{"formula": "La2ScZn3Ga4", "sg": "C222, orthorhombic", "xc": "LDA", "density of states within about 0.4 eV of the Fermi level [states/eV per atom]": 0.455}
{"formula": "BiCoO3", "sg": "Pnma, orthorhombic", "case": "neutral bismuth antisite on the cobalt site, supercell size: 40 atoms", "xc": "HSEsol", "net spin moment of the cell [μB]": 0.000, "largest spin moment on one atom [μB]": 0.026}
{"formula": "Pd2NiAu (10-10)", "sg": "R-3m, rhombohedral", "case": "6.4 Å thick", "xc": "r2SCAN", "density of states within about 0.2 eV of the Fermi level [states/eV per atom]": 0.720, "spin polarisation near the Fermi level [%]": -54.04, "largest spin moment on one atom [μB]": 1.206}
{"formula": "Pa3P4", "sg": "I-43d, cubic", "case": "chlorine atom occupying a phosphorus lattice site, site fraction 1/16", "xc": "HSE06", "substitution energy [eV]": 0.66}
{"formula": "In3Al2N4As (11-20)", "sg": "R3m, rhombohedral", "case": "3.5 Å thick", "xc": "r2SCAN", "electron affinity [eV]": 3.82}
{"formula": "InAl3B4As8", "sg": "Cm", "case": "P substituting for As (site 7 of 8), 1 in 24", "xc": "PBEsol+D3(BJ)", "density of states within about 0.4 eV of the Fermi level [states/eV per atom]": 0.092}
{"formula": "La3In2Ge (10-10)", "sg": "P-3m1, trigonal", "case": "9.3 Å thick", "xc": "r2SCAN", "work function [eV]": 3.05}
{"formula": "LaY2Lu3O9", "sg": "Cm, monoclinic", "case": "neutral lutetium antisite on the yttrium site (site 1 of 2), supercell size: 30 atoms", "xc": "HSE06", "calculated widest gap near the Fermi level [eV]": 5.281, "calculated gap between filled and empty levels [eV]": 5.281}
{"formula": "SnCl2", "sg": "C2/m, monoclinic", "case": "2D sheet, number of layers: 2", "xc": "TASK", "electron affinity [eV]": 2.79}
{"formula": "Fe3Ni", "sg": "P2/m, monoclinic", "xc": "HSEsol", "net spin moment of the cell [μB]": 38.68, "largest spin moment on one atom [μB]": 3.087}
{"formula": "Hf2Pt2S3Se5", "sg": "P3m1, trigonal", "case": "zirconium atom occupying a hafnium lattice site (site 2 of 2), site fraction 1/8", "xc": "HSE06+D3(BJ)", "calculated widest gap near the Fermi level [eV]": 0.234, "calculated gap between filled and empty levels [eV]": 0.234}
{"formula": "Mn4Co3", "sg": "R-3, rhombohedral", "case": "cadmium atom occupying a manganese lattice site (next to 6 Co and 2 Mn), site fraction 1/16", "xc": "mBEEF", "remark": "doubtful: it includes the strain energy of another functional's geometry", "substitution energy [eV]": 1.15}